Computed values

Q: What does PET-OMat-S (machine-learned potential) give for tetragonal BePbZn2S4 [I-42m, No. 121]?
A: The volume is 21.3 Å³/atom.

Q: What does LDA give for tetragonal LiTlS [P4/nmm, No. 129]?
A: The hole mass (harmonic mean over directions) is 0.466 m_e.